Calculated properties

[rev-vdW-DF2] AlClI₂(ads) on NiAl(110) with Al/Ni termination (remark: a pose with a barely broken bond is lower; some starts fell apart, so it may be short-lived): nearest-neighbour Al_ads–Ni_surf distance = 2.30 Å, shortest Al-Al bond length at the adsorbate/surface interface = 3.06 Å, nearest-neighbour Cl_ads–Al_surf distance = 2.78 Å, nearest-neighbour I_ads–Al_surf distance = 3.08 Å, nearest-neighbour I_ads–Ni_surf distance = 2.81 Å, length of the Al–Cl bond in the adsorbed state = 2.20 Å
[rev-vdW-DF2] AlH(acac) adsorbed on Ni(111), acac: acetylacetonate: nearest-neighbour Al_ads–Ni_surf distance = 2.32 Å, nearest-neighbour H_ads–Ni_surf distance = 1.56 Å, longest intra-adsorbate C-C bond length = 1.49 Å, length of the Al–O bond in the adsorbed state = 1.82 Å, length of the C–O bond in the adsorbed state = 1.30 Å, length of the Al–H bond in the adsorbed state = 1.85 Å